Within DFT (PBEsol), L21 TiCo2Ga (+4.5% biaxial strain parallel to (001)) is found to have an electronic DOS in a window of about ±0.2 eV centered on the Fermi energy of 0.593 states/eV per atom, a mean Fermi velocity ⟨vF⟩ of 2.450 10⁵ m/s, a spin polarization P close to the Fermi level of 18.46 %, a largest on-site spin moment of 0.525 Bohr magnetons, a strain-induced change in total energy of 36.50 meV/atom and a mean biaxial stress (tension positive) of 11.13 GPa.